Calculated properties

At the r²SCAN+rVV10//rev-vdW-DF2 level, the reaction 1/2 [Cu(Me-amd)]2(g) → Cu(s) + CH3NCCH2(g) + HCN(g) + 3/2 H2(g) (Me-amd: N,N'-dimethylacetamidinate) (remark: this method missed its lab check, putting depositions too far uphill) shows an electronic energy change of the reaction, ΔE of 3.26 eV, a ΔrG at 200 °C, pi = 1 bar for every gas of 0.59 eV, a ΔrG at 300 °C, pi = 1 bar for every gas of 0.14 eV and a ΔrG at 400 °C, pi = 1 bar for every gas of -0.32 eV.
According to r2SCAN, Ti substituting for Hf neighboring Y substituting for Hf (Ti_Hf–Y_Hf) in zircon-type HfSiO4 (charge -1) (remark: such values missed their lab check) has a mean O 1s BE shift vs. defect-free bulk in the initial-state approximation (2 atoms 3.4 Å from the defect centre, lower-valued of 2 groups at this distance) of -0.60 eV, an initial-state ΔEB(O 1s) w.r.t. perfect crystal (avg. of 2 atoms at r = 3.4 Å from defect center, higher-valued of 2 site types at this r) of -0.28 eV, an initial-state O 1s BE shift vs. pristine bulk (one atom, 3.8 Å from defect center) of -0.21 eV and an initial-state O 1s BE shift vs. pristine bulk (one atom, 4.0 Å from defect center) of -0.73 eV.